DFT results

| Compound | Method | Remark | Segregation energy relative to the most stable site in bulk Ru (negative = favourable) [eV] |
|---|---|---|---|
| diffusion of Ti along the (10-11)[1-210] symmetric tilt GB in hcp Ru | RPBE | the same calculation in r2SCAN missed its lab check | -0.25 |